compound	system	theory	remark	result
Mg on Ga's site near the interface of amorphous Al2O3 on amorphous InGaZnO4	2.3 Å into the amorphous InGaZnO4 from interface 1	TASK	one site in one model; the glass itself may hold the carrier; includes a wider rearrangement of the stack; the same calculation in HSE06 missed its lab check	(+1/-1) charge transition level above the VBM of amorphous InGaZnO₄ 0.32 eV
an O vacancy near the interface of amorphous SiO2 on amorphous InGaZnO4 (model 2)	0.5 Å into the amorphous SiO2 from interface 2, at a site bonded to 1 Si + 2 Zn	TASK	one site in one model; includes a wider rearrangement of the stack; not converged with the cell's size; the same calculation in HSE06 missed its lab check	(+2/0) charge transition level above the VBM of amorphous InGaZnO₄ 1.59 eV